Crystal, System, Theory, Remark, Quadrupole coupling C_Q of ¹⁷O [MHz]
InGaZnO4 (amorphous), "O atom (bonded to 1 In, 1 Ga and 1 Zn; 3.04 Å from the defect) at interstitial H (charge -1; as H on metal; nearest metals Zn at 1.7 Å, In at 1.9 Å, Zn at 2.6 Å, Zn at 3.4 Å and Ga at 3.4 Å)", HSE06 on r²SCAN geometries, such values missed their lab check; a learned potential made the glass; usually not the lowest form at this charge, 3.74